1. Hf$_{5}$Fe$_{4}$Ir (P4/mmm): r2SCAN+SOC magnetic anisotropy constant 0.55 MJ/m³, magnetic anisotropy energy 0.14 meV per magnetic atom
2. YMnRhSi$_{2}$ (I$\bar{4}$m2): r2SCAN+SOC magnetic anisotropy constant 0.035 MJ/m³, magnetic anisotropy energy 0.018 meV per magnetic atom
3. MnThSe$_{3}$ (Cmcm): r2SCAN+SOC magnetic anisotropy constant 0.016 MJ/m³, magnetic anisotropy energy 0.012 meV per magnetic atom
4. Zr$_{3}$VF$_{15}$ (R$\bar{3}$c): r2SCAN+SOC magnetic anisotropy constant -0.088 MJ/m³, magnetic anisotropy energy -0.13 meV per magnetic atom
5. Ca$_{2}$FeO$_{3}$Br (P4/nmm): r2SCAN+SOC magnetic anisotropy constant -0.22 MJ/m³, magnetic anisotropy energy -0.15 meV per magnetic atom
6. MoNi5Pt6 (Immm): r2SCAN+SOC magnetic anisotropy constant 0.085 MJ/m³, magnetic anisotropy energy 0.028 meV per magnetic atom
7. C40 vanadium disilicide: r2SCAN+SOC magnetic anisotropy constant 0.025 MJ/m³, magnetic anisotropy energy 0.0059 meV per magnetic atom
8. Ti4CoGa3 (Pmm2): r2SCAN+SOC magnetic anisotropy constant 0.057 MJ/m³, magnetic anisotropy energy 0.044 meV per magnetic atom
9. NiIr (C2/m): r2SCAN+SOC magnetic anisotropy constant 4.12 MJ/m³, magnetic anisotropy energy 0.64 meV per magnetic atom
10. Ni9IrGa2 (P4/mmm): r2SCAN+SOC magnetic anisotropy constant 3.39 MJ/m³, magnetic anisotropy energy 0.36 meV per magnetic atom, magnetic anisotropy field 19 T, magnetic hardness parameter 4.51, bound on the energy product 42 kJ/m³
11. Bi$_{2}$MnPdO$_{6}$ (R3): r2SCAN+SOC magnetic anisotropy constant 0.10 MJ/m³, magnetic anisotropy energy 0.082 meV per magnetic atom
12. Mn2TaTe6 (C2/m): r2SCAN+SOC magnetic anisotropy constant 1.28 MJ/m³, magnetic anisotropy energy 0.98 meV per magnetic atom, magnetic anisotropy field 9.5 T, magnetic hardness parameter 3.75, bound on the energy product 23 kJ/m³